First-principles data

[HSE06] Ag2BaGeS4 in No. 23, (001) facet, slab thickness = 15.9 Å: ionization energy = 5.56 eV
[PBEsol] Hf-Mn-Ga compound Hf5Mn4Ga in No. 123: DOS within ~0.2 eV of EF = 0.932 states/eV per atom, spin polarization ratio near the Fermi energy = -39.70 %, VRH shear modulus G = 63.59 GPa, E_VRH = 168.4 GPa, C11 = 276.8 GPa, C12 = 97.23 GPa
[SCAN] cesium rubidium magnesium arsenide CsRb2Mg12As9 in No. 65 (remark: doubtful: it includes the strain energy of another functional's geometry): formation energy referenced to the P4/mmm phases of CsMg4As3 and RbMg4As3 = 0.893 meV/atom
[HSE06] Cs2CaCd2O4 in C2/m, F substituting for O (6-fold site), 1 in 12: computed maximum bandgap in the neighbourhood of the Fermi energy = 2.242 eV, computed E_LUMO − E_HOMO = 0.000 eV